crystal, space group, case, method, volume [Å³/atom]
vanadium iridium silicide (VIrSi₂), "Pmc2₁, orthorhombic", -2% biaxial strain in the (001) plane, GGA-PBEsol, 13.1